{"formula": "W₃MoCrN₅", "sg": "P3m1", "xc": "PBEsol", "density of states within about 0.4 eV of the Fermi level [states/eV per atom]": 0.616}
{"formula": "Fe₂O₃", "sg": "R-3c", "case": "Sb-on-Fe substitution, site fraction 1/16", "xc": "r2SCAN", "remark": "doubtful", "density of states within about 0.4 eV of the Fermi level [states/eV per atom]": 0.325, "spin polarisation near the Fermi level [%]": -97.22, "net spin moment of the cell [μB]": 73, "largest spin moment on one atom [μB]": 4.039}
{"formula": "WMo", "sg": "R3", "xc": "r2SCAN", "density of states within about 0.4 eV of the Fermi level [states/eV per atom]": 0.485}
{"formula": "Ti₅B₃Si₂", "sg": "C2/m", "xc": "r²SCAN+D3(BJ)-ATM", "density of states within about 0.4 eV of the Fermi level [states/eV per atom]": 0.466}
{"formula": "Ti₂RuNi₂Al₅", "sg": "P4/mmm", "case": "Ga-on-Al substitution (13-fold site), site fraction 1/20", "xc": "BEEF-vdW", "density of states within about 0.4 eV of the Fermi level [states/eV per atom]": 0.614}
{"formula": "PtSi2", "sg": "Fm-3m", "case": "Zn substituting for Pt, 1 in 16", "xc": "HSEsol", "density of states within about 0.4 eV of the Fermi level [states/eV per atom]": 0.282}
{"formula": "IrCo₆Pt", "sg": "P-6m2", "case": "neutral N at an interstitial site, 24-atom host supercell", "xc": "PBEsol", "density of states within about 0.4 eV of the Fermi level [states/eV per atom]": 1.125, "spin polarisation near the Fermi level [%]": -23.29, "largest spin moment on one atom [μB]": 1.698}
{"formula": "Ti3Nb3Ir2", "sg": "Pmm2", "case": "neutral Ir vacancy (site 1 of 2), 32-atom cell", "xc": "optB88-vdW", "density of states within about 0.4 eV of the Fermi level [states/eV per atom]": 0.987}
{"formula": "YbGd₂In₃", "sg": "P-3m1", "xc": "r2SCAN", "remark": "4f moments left out", "density of states within about 0.4 eV of the Fermi level [states/eV per atom]": 0.555, "spin polarisation near the Fermi level [%]": 10.85, "largest spin moment on one atom [μB]": 6.930}
{"formula": "Ti₂Sn", "sg": "P6₃/mmc", "case": "Pd-on-Sn substitution, doped with 25% palladium", "xc": "mBEEF", "density of states within about 0.4 eV of the Fermi level [states/eV per atom]": 1.149}
{"formula": "TiCrC₂", "sg": "P6₃/mmc", "case": "neutral Cr vacancy, 32-atom host supercell", "xc": "MS1", "density of states within about 0.4 eV of the Fermi level [states/eV per atom]": 0.385}
{"formula": "A15 Mo₃Al", "sg": "Pm-3n", "case": "Bi-on-Mo substitution, site fraction 1/24", "xc": "v2-sregTM", "density of states within about 0.4 eV of the Fermi level [states/eV per atom]": 0.544}
{"formula": "TiW₇", "sg": "Im-3m", "case": "neutral W vacancy (next to 8 W), 32-atom host supercell", "xc": "LAK", "density of states within about 0.4 eV of the Fermi level [states/eV per atom]": 0.546}
{"formula": "Pt2Ni8Ga", "sg": "C2/m", "xc": "r2SCAN", "density of states within about 0.4 eV of the Fermi level [states/eV per atom]": 0.986, "spin polarisation near the Fermi level [%]": -59.10, "largest spin moment on one atom [μB]": 0.698}
{"formula": "Nb₄AlC₂", "sg": "Cmcm", "case": "In-on-Al substitution, site fraction 1/4", "xc": "HSE03", "density of states within about 0.4 eV of the Fermi level [states/eV per atom]": 0.374}
{"formula": "In₇Al", "sg": "Fm-3m", "case": "Tl-on-In substitution (next to 12 In), site fraction 1/28", "xc": "OFR2", "remark": "doubtful", "density of states within about 0.4 eV of the Fermi level [states/eV per atom]": 0.579}
{"formula": "UCoGa", "sg": "P-62m", "xc": "PBEsol", "density of states within about 0.4 eV of the Fermi level [states/eV per atom]": 1.494, "spin polarisation near the Fermi level [%]": 40.30, "largest spin moment on one atom [μB]": 1.031}
{"formula": "Mg₂Rh₅B₄", "sg": "Fmmm", "xc": "r2SCAN", "density of states within about 0.4 eV of the Fermi level [states/eV per atom]": 0.291}
{"formula": "CoCu5Sn6", "sg": "R-3", "case": "Li substituting for Cu (site 1 of 3), 1 in 20", "xc": "HISS", "density of states within about 0.4 eV of the Fermi level [states/eV per atom]": 0.316}
{"formula": "TiNiAl5", "sg": "R3m", "case": "Zr substituting for Ti, 1 in 4", "xc": "r2SCAN", "density of states within about 0.4 eV of the Fermi level [states/eV per atom]": 0.485}
{"formula": "ZrWMo₂S₈", "sg": "P3m1", "case": "neutral Mo vacancy (site 1 of 2), 36-atom host supercell", "xc": "r²SCAN+SOC", "remark": "doubtful: the cells may differ in a second way, such as a distortion that only some of them made, so their differences needn't come from the stated change", "density of states within about 0.4 eV of the Fermi level [states/eV per atom]": 0.170}
{"formula": "Au", "case": "Rh on a lattice site, site fraction 1/27", "xc": "r2SCAN", "remark": "doubtful", "density of states within about 0.4 eV of the Fermi level [states/eV per atom]": 0.276}
{"formula": "ZrPdIn5", "sg": "P4/mmm", "case": "Ni substituting for Pd, 25% Ni", "xc": "PBEsol", "density of states within about 0.4 eV of the Fermi level [states/eV per atom]": 0.484}
{"formula": "YB", "sg": "Cmcm", "case": "neutral Y vacancy, 36-atom host supercell", "xc": "r2SCAN", "density of states within about 0.4 eV of the Fermi level [states/eV per atom]": 0.608}